monoclinic HgSn₃SbP (space group P2₁/m) by r²SCAN+rVV10 => calculated band gap 0.0 eV
rhombohedral CaSbO₃ (space group R3) by HSE06 => calculated band gap 3.1 eV
thortveitite-type indium germanate by evGW0 => calculated band gap 4.8 eV; vs experiment: band gap 4.43 eV
BaGe(PO4)2 (space group P-3) by DD-r²SCANH with spin-orbit coupling => calculated band gap 8.8 eV
tetragonal AgMg₂GaTe₄ (space group I4̄2m) by HSE06 => calculated band gap 2.1 eV
Ga4Se3 (space group Pnnm) by HSE06 => calculated band gap 1.1 eV
tetragonal MgBeTe₂ (space group I4̄2d) by DD-RSH-CAM with spin-orbit coupling => calculated band gap 3.0 eV
NASICON-type PbTi₄(PO₄)₆ by HSE06 => calculated band gap 4.5 eV